[r2SCAN] RuSi [Pm-3m], Ti migration by the vacancy mechanism, on Ru's site, paired with a vacancy of Ru: QB(Ti, TS) from Bader charge analysis = 1.12 e, magnetic moment of Ti at the transition state = 0.19 μ_B, transition-state relaxation volume = 6.0 Å^3, nearest titanium-silicon distance at the transition state = 2.49 Å, nearest titanium-ruthenium distance at the transition state = 2.97 Å
[r2SCAN on r2SCAN+rVV10 geometries] bare Ir(111) surface, Ti atom (in C4H12N2Ti; bonded to 2 N, and to 3 Ir of the surface) of the adsorbed product of the step Ti(NMe2)3* → Ti(NMe2)2* + NMe2* (earlier: Ti(NMe2)4 dissociates at its bond to NMe2), θ = 0.98 nm⁻² (remark: the product may have lower forms): Bader charge on Ti in the ground state = 1.71 e, Bader charge on Ti in the core-hole state, including the charge of the hole = 1.35 e, ΔN_Bader of the adsorbate (core-hole state minus ground state, overestimates charge transfer) = 1.20